{"formula": "Pb3Se2Te", "sg": "No. 157", "xc": "r2SCAN", "calculated smallest direct gap [eV]": 1.439}
{"formula": "RuFe3Zn4", "sg": "P4/mmm", "xc": "PBEsol", "remark": "without LO-TO splitting", "highest zone-center phonon [cm-1]": 268}
{"formula": "rutile VO2", "case": "under +4.5% shear between [001] and [100]", "xc": "r2SCAN", "mean distance to the nearest neighbour [Å]": 1.890, "shortest distance from O to its first shell of neighbours [Å]": 1.890, "longest distance from O to its first shell of neighbours [Å]": 1.930}
{"formula": "CsTmO2", "sg": "No. 166", "xc": "PBEsol", "lowest optical phonon at the zone centre (negative if imaginary) [cm⁻¹]": 48.54}
{"formula": "MgZr2Pt4Zn", "sg": "No. 160", "case": "ordered R3m structure with 50% unlike-atom pairs", "xc": "SevenNet-0 (machine-learned potential)", "volume [Å³/atom]": 17.7}
{"formula": "Pb2TiSnO6", "sg": "No. 25", "xc": "r2SCAN", "volume [Å³/atom]": 13.2}
{"formula": "SrLiSeF", "sg": "P4/nmm", "xc": "PBEsol", "volume [Å³/atom]": 18.6}
{"formula": "C20H16Br2", "sg": "No. 2", "xc": "rVV10", "remark": "doubtful", "electron effective mass [m_e]": 1.55}
{"formula": "Y2AsSb", "sg": "No. 194", "xc": "r2SCAN", "calculated band gap [eV]": 0.00}
{"formula": "GaIn4AsSb4", "sg": "No. 160", "xc": "TASK", "density of states within about 0.2 eV of the Fermi level [states/eV per atom]": 0.042}
{"formula": "Hf6InGaN", "sg": "F-43m", "xc": "PET-OMat-S (machine-learned potential)", "volume [Å³/atom]": 19.1}
{"formula": "SrPtCl6", "sg": "No. 166", "xc": "PBEsol", "remark": "doubtful", "hole mass (harmonic mean over directions) [m_e]": 2.834}